Simulation summary

α-quartz SiO$_2$ (P3$_2$21), $\mathrm{O_{i}}$-$\mathrm{Zr_{Si}}$ complex, charge 0, atom: O with 1 O at 1.52 Å and 1 Zr at 2.04 Å, part of the defect / r2SCAN ΔSCF (remark: such values missed their lab check) / initial-state part of the O 1s shift (relative to the perfect crystal): 1.26 eV